DFT results

IrPt in P4/nmm, (100) surface, 8.2 Å film / vdW-DF (remark: doubtful: it includes the strain energy of another functional's geometry) / E_surf 2.34 J/m²